Crystal; Theory; Remark; Result
cubic Cu3NbSe4 (110)/cubic Li2S (110) junction; r2SCAN+rVV10; -; "work of separation 0.783 J/m²; shortest distance across 2.19 Å; interface dipole 0.427 eV"
hexagonal Nb3Te4 (10-10)/cubic TiC (100) junction; r2SCAN+rVV10; -; "work of separation 1.32 J/m²; shortest distance across 2.11 Å; contact potential -0.944 eV"
Fm-3m Ag(111) on R-3m B6As(0001); r2SCAN+rVV10; this method failed a lab check: work of separation; work of separation 2.23 J/m²
bcc Ta (111)/α-GaGeTe (0001) junction; r2SCAN+rVV10; this method failed a lab check: work of separation; work of separation 1.63 J/m²
RuAl(110) on AlF3(01−12) (rhombohedral trifluoride structure); r2SCAN+rVV10; this method failed a lab check: a work of adhesion's change between two substrates; "work of separation 0.420 J/m²; work of adhesion (at most twice the metal's surface energy) 0.417 J/m²; contact angle 148 degrees"
hexagonal Zr (0001)/palmierite-type Ba3P2O8 (0001) junction; r2SCAN+rVV10; this method failed a lab check: work of separation; work of separation 0.608 J/m²
R-3m PdCoO2(0001) on Pnna SnWO4(010); r2SCAN+rVV10; this method failed a lab check: work of separation; work of separation 1.74 J/m²
hexagonal SrPd5 (10-10)/SiC (110) (F-43m) junction; r2SCAN+rVV10; this method failed a lab check: work of separation; work of separation 3.12 J/m²
body-centered tetragonal In (110)/cubic LaPt2 (111) junction, coincidence cell 4; r2SCAN+rVV10; -; "work of separation 2.42 J/m²; shortest distance across 2.69 Å; contact potential 0.323 eV"
rhombohedral Pt3Te4 (0001)/bcc V (110) junction; r2SCAN+rVV10; -; "work of separation 2.34 J/m²; shortest distance across 2.58 Å; contact potential -0.252 eV"
X1-La2SiO5 (10-1)/trigonal MgCl2 (0001) junction; r2SCAN+rVV10; -; "work of separation 0.258 J/m²; shortest distance across 2.99 Å; interface dipole 0.313 eV"
trigonal SnSe2 (0001)/trigonal CaZn2P2 (0001) junction; r2SCAN+rVV10; -; "work of separation 0.666 J/m²; shortest distance across 2.57 Å; interface dipole 0.725 eV"